Simulation summary

crystal & space group & functional & ΔHf [eV per atom] \\
\hline
WPt₃ & #221 & DFT-r2SCAN & -0.05 \\